When the (010) surface of Ta2Mo2C3 (space group C2/m) (6.2 Å film) is calculated with DFT-PBEsol, the N(E) within ~0.2 eV of EF is 0.689 states/eV per atom.
We ran rVV10 on a nanosheet of Ti2SbTe2 (space group R-3m, rhombohedral) (3 layers) and found that its N(E) within ~0.2 eV of EF is 0.737 states/eV per atom.